Calculated properties

| crystal | symmetry | method | remark | formation energy from the elements [eV/atom] |
|---|---|---|---|---|
| TaWN | P31m | HSE06 hybrid DFT | doubtful: it includes the strain energy of another functional's geometry | -0.53 |
| Ca2SnTe3 | P-3m1 | DFT-LDA | - | -1.19 |
| scandium niobium sulfide (ScNbS4) | P2/c, #13 | DFT (PBEsol) | - | -1.23 |
| Nb-Rh-Co compound NbRhCo2 | P4/mmm, #123 | r2SCAN meta-GGA | doubtful: it includes the strain energy of another functional's geometry | -0.13 |
| barium lanthanum scandium oxide (BaLaSc2O6) | Fm-3m, #225 | HSE06 hybrid DFT | - | -3.10 |
| In4Al2AsPSb4 | C2 | SevenNet-0+D3(BJ) (machine-learned potential) | - | -0.11 |
| NdTeSe2O | P4/nmm, #129 | DFT (PBEsol) | - | -1.53 |
| In4Al2NSb5 | Pm | MACE-MPA-0 (machine-learned potential) | - | 0.00 |
| TiSi5Mo2Ru4 | I4/mmm | r2SCAN+SOC | - | -0.55 |
| HfLuB4 | Pmmm | DFT-LDA | - | -0.94 |
| molybdenum platinum boride (Mo2PtB2) | Immm, #71 | optPBE-vdW | doubtful: it includes the strain energy of another functional's geometry | -0.31 |
| strontium calcium zirconium nitride (SrCa2Zr3N6) | C2/m, #12 | r2SCAN meta-GGA | - | -1.69 |
| sodium beryllium phosphide (NaBeP) | P4/nmm, #129 | DFT (PBEsol) | - | -0.46 |
| Hf-Ta-W compound HfTa2W3 | P-3m1, #164 | SCAN+rVV10 | - | 0.03 |
| gadolinium iridium silicide (GdIrSi3) | I4mm, #107 | r2SCAN meta-GGA | - | -0.83 |
| Ta-Rh-Ni compound TaRhNi2 | I4/mmm, #139 | rMS-RPBEl | - | -0.41 |
| Ba-Zn-Al compound Ba2Zn3Al | Cm, #8 | PET-MAD-S 1.6 (machine-learned potential) | - | -0.23 |
| Zr5VAu2 | P-4m2 | SCAN+rVV10 | not the ground state; doubtful: it includes the strain energy of another functional's geometry | -0.47 |
| Rh-Pt-Al compound RhPt4Al5 | P4/m, #83 | PET-MAD-S 1.6 (machine-learned potential) | - | -1.02 |
| Ag-In-Au compound AgInAu | Ima2, #46 | DFT-LDA | - | -0.09 |
| hafnium zirconium carbide (Hf3ZrC) | Pm-3m, #221 | HSE06 hybrid DFT | doubtful: it includes the strain energy of another functional's geometry | -0.28 |
| Zn2ScNO2 | Cmc21 | DFT-LDA | doubtful: it includes the strain energy of another functional's geometry | -1.88 |
| Pd4Al3 | Immm | r2SCAN meta-GGA | - | -0.74 |
| lithium zinc hydride (LiZnH3) | R-3c, #167 | MACE-MPA-0 (machine-learned potential) | - | -0.14 |